formula; symmetry; system; method; remark; bulk modulus [GPa]
monoclinic La3Sc3P2As3Sb; Cm; -; PET-MAD-S 1.6 (machine-learned potential); -; 60
hexagonal ordered Hg0.5Zn0.5S0.5Se0.5; P63mc; -; Stillinger-Weber (force field); -; 71
rhombohedral Ti2Al3Co3; R-3m; on the lattice of Ti2Al3Pt3; r2SCAN; -; 67
rhombohedral SrBiFeSnO6; R3; -; PET-OMat-S (machine-learned potential); not the ground state; 125
tetragonal Pt2CuAl4; I4/mmm; -; PET-OMat-S (machine-learned potential); -; 115
trigonal CaZrSeO6; P312; on the lattice of CaZrTeO6; BEEF-vdW; -; 71
hexagonal HfPtSi; P-62m; -; PBEsol; -; 206
orthorhombic Cs4Au2PBi; Amm2; -; MACE-MPA-0 (machine-learned potential); -; 13
TiSnTaSe6; P3m1; -; rVV10; -; 39
cubic NaBa2O6Br; Fm-3m; -; PBEsol; -; 90
WNb6; C2/m; -; PET-OMAD-S (machine-learned potential); -; 163
monoclinic ordered Hf0.75Zr0.25O2; Cm; -; SevenNet-0+D3(BJ) (machine-learned potential); -; 193
monoclinic RbVS2O8; C2/m; -; PET-OMat-S (machine-learned potential); -; 32
hexagonal MoRuCo; P63/mmc; -; PET-OMat-S (machine-learned potential); -; 268
cubic RhPd7; Fm-3m; -; r2SCAN; -; 198
trigonal PtCu5Co4; P3m1; -; EAM (force field); -; 149